DFT results

Task: estimate the DFT-r2SCAN result for the (100) face of A15 trivanadium silicide (top layer a half-occupied layer of V, then V₂Si).
Answer: outward relaxation of surface V atoms relative to the slab center 0.03 Å

Task: estimate the DFT-r2SCAN result for the (110) face of Y₄HfN₅ (I4) (top layer Y, then N).
Answer: outward relaxation of surface Y atoms relative to the slab center -0.11 Å

Task: estimate the DFT-r2SCAN result for the (101̄4) face of KTlO₂ (R3̄m) (top layer O, then KTl).
Answer: outward relaxation of surface O atoms relative to the slab center -0.03 Å

Task: estimate the DFT-r2SCAN result for the (001) face of Zr₂₁S₈ (I4/m) (top layer Zr₂₁S₈, then Zr₂₁S₈).
Answer: outward relaxation of surface S atoms relative to the slab center -0.01 Å

Q: What does r²SCAN+rVV10 give for the (101̄4) face of SnSb₂Te₄ (R3̄m) (top layer Te, then Sb)?
A: The outward relaxation of surface Te atoms relative to the slab center is -0.09 Å.

Task: estimate the DFT-r2SCAN result for the (0001) surface of SnNb3S6 (P6322) (ending in half a plane of Sn over 3 S).
Answer: outward relaxation of surface Sn atoms relative to the slab center -0.42 Å

Q: What does r²SCAN+rVV10 give for the (001) face of Cu₂ZnSnTe₂Se₂ (C2) (top layer a half-occupied layer of Zn, then Te)?
A: The outward relaxation of surface Zn atoms relative to the slab center is -1.76 Å.

Q: What does DFT-r2SCAN give for the (01-12) surface of Sc4PtAg2In (R-3m) (ending in Ag over Sc)?
A: The outward relaxation of surface Ag atoms relative to the slab center is -0.23 Å.